DFT results

isolated Zn adatom on clean wurtzite ZnO(10-10) | transition-state theory on PBEsol with r²SCAN+rVV10's prefactor (remark: the same calculation in r2SCAN+rVV10 missed its lab check on barriers) | rate per path of hopping in the easiest direction (25 °C) 2.4e+07 s⁻¹ | rate per path of hopping in the easiest direction (100 °C) 2.6e+08 s⁻¹ | rate per path of hopping in the easiest direction (250 °C) 3.8e+09 s⁻¹ | rate per path of hopping in the easiest direction (400 °C) 1.7e+10 s⁻¹
Ni monomer on Re(0001) | transition-state theory on PBEsol with r²SCAN+rVV10's prefactor (remark: the same calculation in r2SCAN+rVV10 missed its lab check on barriers) | rate per path of hopping in the easiest direction (25 °C) 160000 s⁻¹ | rate per path of hopping in the easiest direction (100 °C) 4.9e+06 s⁻¹ | rate per path of hopping in the easiest direction (250 °C) 2.5e+08 s⁻¹ | rate per path of hopping in the easiest direction (400 °C) 2.2e+09 s⁻¹
a single Al adatom on bare WC(0001), ending in W | transition-state theory on rev-vdW-DF2 with r²SCAN+rVV10's prefactor (remark: the same calculation in r2SCAN+rVV10 missed its lab check on barriers; only a scale, as the barrier is under 3 kT) | rate per path of hopping in the easiest direction (400 °C) 2.6e+11 s⁻¹
Cu monomer on Os(0001) | transition-state theory on PBEsol with r²SCAN+rVV10's prefactor (remark: the same calculation in r2SCAN+rVV10 missed its lab check on barriers) | rate per path of hopping in the easiest direction (25 °C) 3.6e+09 s⁻¹ | rate per path of hopping in the easiest direction (100 °C) 1.3e+10 s⁻¹ | rate per path of hopping in the easiest direction (250 °C) 5.8e+10 s⁻¹
Au monomer on Rh(111) | transition-state theory on RPBE with PBEsol's prefactor (remark: the same calculation in r2SCAN+rVV10 missed its lab check on barriers; only a scale, as the barrier is under 3 kT) | rate per path of hopping in the easiest direction (250 °C) 1e+11 s⁻¹ | rate per path of hopping in the easiest direction (400 °C) 1.8e+11 s⁻¹
Mn monomer on Ir(100) | transition-state theory on PBEsol with r²SCAN+rVV10's prefactor (remark: the same calculation in r2SCAN+rVV10 missed its lab check on barriers) | rate per path of hopping in the easiest direction (25 °C) 0.025 s⁻¹ | rate per path of hopping in the easiest direction (100 °C) 18 s⁻¹ | rate per path of hopping in the easiest direction (250 °C) 31000 s⁻¹ | rate per path of hopping in the easiest direction (400 °C) 1.9e+06 s⁻¹
lone tungsten adatom on a pseudomorphic Ru monolayer film on Mo(110) | transition-state theory on r²SCAN+rVV10 (remark: not checked against measurements; probably depends on the cell's size; the added element's arrangement is assumed; the prefactor is assumed, and may be tenfold off) | rate per path of hopping in the easiest direction (25 °C) 11 s⁻¹ | rate per path of hopping in the easiest direction (100 °C) 3200 s⁻¹ | rate per path of hopping in the easiest direction (250 °C) 2.2e+06 s⁻¹ | rate per path of hopping in the easiest direction (400 °C) 8.8e+07 s⁻¹
isolated Ir adatom on fully H-terminated diamond(111), one H per top C atom | transition-state theory on r²SCAN+rVV10 (remark: this method missed its lab check on barriers; it has partly or wholly broken a bond of the surface; the prefactor is assumed, and may be tenfold off) | rate per path of hopping in the easiest direction (25 °C) 5.2e-10 s⁻¹ | rate per path of hopping in the easiest direction (100 °C) 1.8e-05 s⁻¹ | rate per path of hopping in the easiest direction (250 °C) 2.9 s⁻¹ | rate per path of hopping in the easiest direction (400 °C) 2300 s⁻¹
single silver adatom on platinum (111) subjected to 3% in-plane biaxial compression | transition-state theory on RPBE with r²SCAN+rVV10's prefactor (remark: not checked against measurements) | rate per path of hopping in the easiest direction (25 °C) 6.5e+10 s⁻¹
a single Mn adatom on Pd(111) | transition-state theory on r²SCAN+rVV10 with PBEsol's prefactor (remark: this method missed its lab check on barriers; the slab's magnetism may be an artefact; only a scale, as the barrier is under 3 kT) | rate per path of hopping in the easiest direction (250 °C) 1.8e+11 s⁻¹ | rate per path of hopping in the easiest direction (400 °C) 3.1e+11 s⁻¹
one V atom adsorbed on Si(111) with each topmost Si atom capped by a single F | transition-state theory on PBEsol with r²SCAN+rVV10's prefactor (remark: the same calculation in r2SCAN+rVV10 missed its lab check on barriers; an idealized termination; only a scale, as the barrier is under 3 kT) | rate per path of hopping in the easiest direction (400 °C) 3.2e+11 s⁻¹
one adsorbed F atom on the bare (100) surface of MgO | transition-state theory on HSE06//r²SCAN+rVV10 with r²SCAN+rVV10's prefactor (remark: the same calculation in r2SCAN+rVV10 missed its lab check on barriers; only a scale, as the barrier is under 3 kT) | rate per path of hopping in the easiest direction (25 °C) 2.6e+12 s⁻¹ | rate per path of hopping in the easiest direction (100 °C) 2.8e+12 s⁻¹ | rate per path of hopping in the easiest direction (250 °C) 3e+12 s⁻¹ | rate per path of hopping in the easiest direction (400 °C) 3.1e+12 s⁻¹
single Cu adatom on monolayer WS2 under 3% of biaxial tension | transition-state theory on rev-vdW-DF2 with r²SCAN+rVV10's prefactor (remark: the same calculation in r2SCAN+rVV10 missed its lab check on barriers) | rate per path of hopping in the easiest direction (25 °C) 4.8e+09 s⁻¹ | rate per path of hopping in the easiest direction (100 °C) 1.9e+10 s⁻¹ | rate per path of hopping in the easiest direction (250 °C) 9.4e+10 s⁻¹ | rate per path of hopping in the easiest direction (400 °C) 2.3e+11 s⁻¹
W monomer on Ta(110) with a quarter of the first-layer atoms replaced by Ru | transition-state theory on r²SCAN+rVV10 (remark: not checked against measurements; the added element's arrangement is assumed) | rate per path of hopping in the easiest direction (25 °C) 8.1e-17 s⁻¹ | rate per path of hopping in the easiest direction (100 °C) 4.7e-11 s⁻¹ | rate per path of hopping in the easiest direction (250 °C) 0.00017 s⁻¹ | rate per path of hopping in the easiest direction (400 °C) 0.75 s⁻¹
a single Fe adatom on W(100) | transition-state theory on r²SCAN+rVV10 (remark: this method missed its lab check on barriers; the slab's magnetism may be an artefact) | rate per path of hopping in the easiest direction (25 °C) 4.2e-08 s⁻¹ | rate per path of hopping in the easiest direction (100 °C) 0.00045 s⁻¹ | rate per path of hopping in the easiest direction (250 °C) 18 s⁻¹ | rate per path of hopping in the easiest direction (400 °C) 6200 s⁻¹
isolated Co_ad on Cu(100) with a 1/4 ML O adlayer | transition-state theory on PBEsol (remark: not checked against measurements; the search for paths was incomplete; a saddle lies slightly off the traced path; the added element's arrangement is assumed; the prefactor is assumed, and may be tenfold off) | rate per path of hopping in the easiest direction (25 °C) 3.3e-11 s⁻¹ | rate per path of hopping in the easiest direction (100 °C) 2e-06 s⁻¹ | rate per path of hopping in the easiest direction (250 °C) 0.59 s⁻¹ | rate per path of hopping in the easiest direction (400 °C) 690 s⁻¹
one gold atom adsorbed on a 1T-phase PtS2 monolayer | transition-state theory on r²SCAN+rVV10 (remark: this method missed its lab check on barriers; may depend on the cell and k-mesh) | rate per path of hopping in the easiest direction (25 °C) 8.6e+08 s⁻¹ | rate per path of hopping in the easiest direction (100 °C) 3.4e+09 s⁻¹ | rate per path of hopping in the easiest direction (250 °C) 1.6e+10 s⁻¹ | rate per path of hopping in the easiest direction (400 °C) 3.8e+10 s⁻¹
one adsorbed Zn atom on the bare (110) surface of InAs | transition-state theory on HSE06//r²SCAN+rVV10 with r²SCAN+rVV10's prefactor (remark: the same calculation in r2SCAN+rVV10 missed its lab check on barriers) | rate per path of hopping in the easiest direction (25 °C) 36000 s⁻¹ | rate per path of hopping in the easiest direction (100 °C) 1.4e+06 s⁻¹ | rate per path of hopping in the easiest direction (250 °C) 9.6e+07 s⁻¹ | rate per path of hopping in the easiest direction (400 °C) 9.9e+08 s⁻¹
one Ta atom adsorbed on the Al(111) slab with an applied equibiaxial tensile strain of 3% | transition-state theory on r²SCAN+rVV10 (remark: not checked against measurements; the prefactor is assumed, and may be tenfold off) | rate per path of hopping in the easiest direction (25 °C) 1.4e+06 s⁻¹ | rate per path of hopping in the easiest direction (100 °C) 3.8e+07 s⁻¹ | rate per path of hopping in the easiest direction (250 °C) 1.8e+09 s⁻¹ | rate per path of hopping in the easiest direction (400 °C) 1.6e+10 s⁻¹
one Ag atom adsorbed on the Au(111) slab with an applied equibiaxial tensile strain of 3% | transition-state theory on PBEsol with r²SCAN+rVV10's prefactor (remark: not checked against measurements) | rate per path of hopping in the easiest direction (25 °C) 2.6e+10 s⁻¹ | rate per path of hopping in the easiest direction (100 °C) 6.2e+10 s⁻¹
one Mo atom adsorbed on the Ag(111) slab with an applied equibiaxial tensile strain of 3% | transition-state theory on r²SCAN+rVV10 (remark: not checked against measurements; only a scale, as the barrier is under 3 kT) | rate per path of hopping in the easiest direction (25 °C) 3e+11 s⁻¹ | rate per path of hopping in the easiest direction (100 °C) 4e+11 s⁻¹ | rate per path of hopping in the easiest direction (250 °C) 5.5e+11 s⁻¹ | rate per path of hopping in the easiest direction (400 °C) 6.5e+11 s⁻¹
Mg monomer on Ru(10-10) | transition-state theory on RPBE with PBEsol's prefactor (remark: the same calculation in r2SCAN+rVV10 missed its lab check on barriers; the program warned about an electronic state; the slab's magnetism may be an artefact) | rate per path of hopping in the easiest direction (25 °C) 4.5e+10 s⁻¹ | rate per path of hopping in the easiest direction (100 °C) 1.1e+11 s⁻¹
Bi monomer on Zn(0001) | transition-state theory on PBEsol with r²SCAN+rVV10's prefactor (remark: the same calculation in r2SCAN+rVV10 missed its lab check on barriers) | rate per path of hopping in the easiest direction (25 °C) 2.9e+10 s⁻¹ | rate per path of hopping in the easiest direction (100 °C) 6.4e+10 s⁻¹
single magnesium adatom on the bare NiSi(010) surface indexed in the Pnma setting with b as the smallest lattice parameter | transition-state theory on rev-vdW-DF2 with r²SCAN+rVV10's prefactor (remark: the same calculation in r2SCAN+rVV10 missed its lab check on barriers; probably depends on the cell's size; the thin slab distorts; the surface is metastable, as it has a lower form) | rate per path of hopping in the easiest direction (25 °C) 9500 s⁻¹ | rate per path of hopping in the easiest direction (100 °C) 520000 s⁻¹ | rate per path of hopping in the easiest direction (250 °C) 5.1e+07 s⁻¹ | rate per path of hopping in the easiest direction (400 °C) 6.4e+08 s⁻¹
one adsorbed Hf atom on the bare (100) surface of TaC | transition-state theory on RPBE with r²SCAN+rVV10's prefactor (remark: the same calculation in r2SCAN+rVV10 missed its lab check on barriers; only a scale, as the barrier is under 3 kT) | rate per path of hopping in the easiest direction (100 °C) 4.6e+10 s⁻¹ | rate per path of hopping in the easiest direction (250 °C) 1.1e+11 s⁻¹ | rate per path of hopping in the easiest direction (400 °C) 1.7e+11 s⁻¹
a single Pt adatom on monolayer 1T-ZrS2 | transition-state theory on PBEsol with r²SCAN+rVV10's prefactor (remark: the same calculation in r2SCAN+rVV10 missed its lab check on barriers) | rate per path of hopping in the easiest direction (25 °C) 1.0 s⁻¹ | rate per path of hopping in the easiest direction (100 °C) 310 s⁻¹ | rate per path of hopping in the easiest direction (250 °C) 210000 s⁻¹ | rate per path of hopping in the easiest direction (400 °C) 7.8e+06 s⁻¹
a single Sb adatom on TiN(111), with a full layer of O in the places of the next N | transition-state theory on rev-vdW-DF2 with r²SCAN+rVV10's prefactor (remark: the same calculation in r2SCAN+rVV10 missed its lab check on barriers; an idealized termination) | rate per path of hopping in the easiest direction (25 °C) 4.8e+08 s⁻¹ | rate per path of hopping in the easiest direction (100 °C) 2.6e+09 s⁻¹ | rate per path of hopping in the easiest direction (250 °C) 1.8e+10 s⁻¹ | rate per path of hopping in the easiest direction (400 °C) 5.1e+10 s⁻¹
one silver atom adsorbed on a 1T-phase HfS2 monolayer | transition-state theory on rev-vdW-DF2 with r²SCAN+rVV10's prefactor (remark: the same calculation in r2SCAN+rVV10 missed its lab check on barriers) | rate per path of hopping in the easiest direction (25 °C) 3.4e+09 s⁻¹ | rate per path of hopping in the easiest direction (100 °C) 1.1e+10 s⁻¹ | rate per path of hopping in the easiest direction (250 °C) 4.5e+10 s⁻¹
Pt/m-HfO2(-111) (single adatom, clean surface) | transition-state theory on rev-vdW-DF2 with r²SCAN+rVV10's prefactor (remark: the same calculation in r2SCAN+rVV10 missed its lab check on barriers; the adatom is metastable, as it's lower once it enters or rearranges the surface) | rate per path of hopping in the easiest direction (25 °C) 2.6 s⁻¹ | rate per path of hopping in the easiest direction (100 °C) 830 s⁻¹ | rate per path of hopping in the easiest direction (250 °C) 590000 s⁻¹ | rate per path of hopping in the easiest direction (400 °C) 2.3e+07 s⁻¹
W monomer on Ti(0001) | transition-state theory on RPBE with PBEsol's prefactor (remark: the same calculation in r2SCAN+rVV10 missed its lab check on barriers; functionals disagree on its spin; only a scale, as the barrier is under 3 kT) | rate per path of hopping in the easiest direction (400 °C) 1.1e+11 s⁻¹
a single Al adatom on monolayer WSe2 | transition-state theory on HSE06//r²SCAN+rVV10 with r²SCAN+rVV10's prefactor (remark: the same calculation in r2SCAN+rVV10 missed its lab check on barriers; the program warned about an electronic state) | rate per path of hopping in the easiest direction (25 °C) 2.2e+10 s⁻¹ | rate per path of hopping in the easiest direction (100 °C) 6.3e+10 s⁻¹
single Fe adatom on a MoSe2 monolayer | transition-state theory on r²SCAN+rVV10 (remark: this method missed its lab check on barriers; assumes that the spin changes freely along the path) | rate per path of hopping in the easiest direction (25 °C) 1000 s⁻¹ | rate per path of hopping in the easiest direction (100 °C) 120000 s⁻¹ | rate per path of hopping in the easiest direction (250 °C) 2.6e+07 s⁻¹ | rate per path of hopping in the easiest direction (400 °C) 5.2e+08 s⁻¹